Calculated properties

According to r²SCAN+rVV10, Cs2CdInOF5 [I4mm] has a mean atomic volume of 17 A^3/atom.

According to r2SCAN, the (1 1 0) facet of Sc2ON [P4/mmm] has an E_surf of 1.3 J/m².